{"formula": "potassium chromium hafnium sulfide (K₂CrHf₂S₆)", "sg": "C2/m, monoclinic", "xc": "r2SCAN meta-GGA", "E_form [eV atom⁻¹]": -1.63}
{"formula": "Na3LiH4", "sg": "Cmmm", "xc": "r²SCAN shifted to the HSE06 gap", "direct absorption onset at α = 1 μm⁻¹ [eV]": 5.21, "calculated absorption threshold measured from the band-gap energy [eV]": 0.49, "direct absorption onset at α = 10 μm⁻¹ [eV]": 5.55, "α_direct at λ = 589 nm [per μm]": 0.00, "ideal solar cell efficiency for a 0.5 μm thick absorber with direct absorption only [%]": 0.0}
{"formula": "Sc-Rh-Pt compound Sc₅Rh₄Pt", "sg": "P4/mmm, tetragonal", "xc": "r2SCAN meta-GGA", "volume [Å^3/atom]": 16.8}
{"formula": "CaGa2Al4", "sg": "P42/mnm", "xc": "r2SCAN meta-GGA", "number of electrons in occupied 4s states per Ga atom": 1.1, "DOS-weighted average of E − EF over occupied Ga 4s states [eV]": -6.75, "number of electrons in occupied 4p states per Ga atom": 2.6, "DOS-weighted average of E − EF over occupied Ga 4p states [eV]": -3.27, "number of electrons in occupied 3p states per Al atom": 2.1, "DOS-weighted average of E − EF over occupied Al 3p states [eV]": -4.24}
{"formula": "Fe-Co compound FeCo₂", "sg": "I4/mmm, tetragonal", "xc": "HSE06 hybrid DFT", "calculated electronic band gap [eV]": 0.00}
{"formula": "thallium manganese titanium sulfide (Tl₂Mn₂TiS₆)", "sg": "C2/m, monoclinic", "xc": "r2SCAN meta-GGA", "DOS-weighted average of E − EF over occupied Ti 3d states [eV]": -3.41, "number of electrons in occupied 3p states per S atom": 4.7, "DOS-weighted average of E − EF over occupied S 3p states [eV]": -3.29}
{"formula": "Ti-Co-Zn-Al compound TiCoZnAl", "sg": "F4̄3m, cubic", "xc": "r2SCAN meta-GGA", "real part of the dielectric function at 633 nm": 6.4, "imaginary permittivity ε″ at 633 nm": 22}
{"formula": "cesium terbium silver telluride (CsTb₂Ag₃Te₅)", "sg": "Cmcm, orthorhombic", "xc": "r²SCAN+rVV10", "zz component of the Cs electric-field-gradient tensor in its principal axis system [×10²¹ V/m²]": 4.03, "electric field gradient asymmetry η at the cesium nucleus": 0.39, "modulus of the cesium nuclear quadrupole coupling e²Qq/h [MHz]": 0.334, "highest-frequency Cs NQR line [MHz]": 0.071}